Compound; Theory; Remark; Result
P63/mmc NiSb(10-11) on P4/mmm BaNb4O6(001); r²SCAN+rVV10; -; "ideal work of separation 1.47 J/m2; shortest distance across the interface 1.89 Å; Φ(film) − Φ(substrate) 1.26 eV"
Pd (111) [Fm-3m] contact to Ba3P2O8 (0001) [R-3m]; r²SCAN+rVV10 with HSE06 band edges; this method failed a lab check: a barrier's change between two metals on one substrate; "n-type barrier height 4.62 eV; p-type barrier height 2.44 eV"
Ag (111) [Fm-3m] contact to Cu2HgSiSe4 (010) [Pmn2_1]; r²SCAN+rVV10 with HSE06 band edges; this method failed a lab check: a barrier's change between two metals on one substrate; "n-type barrier height -0.0684 eV; p-type barrier height 1.11 eV"
NiAl (110) [Pm-3m] covered by Ti3AlC (100) [Pm-3m]; r²SCAN+rVV10; -; "ideal work of separation 3.22 J/m2; shortest distance across the interface 1.92 Å; Φ(film) − Φ(substrate) -0.487 eV"